DFT results

At the r2SCAN level, Zr2CdAu (space group P2_1/m, #11) shows a mean distance from Zr to its 9 nearest neighbours of 3.061 Å.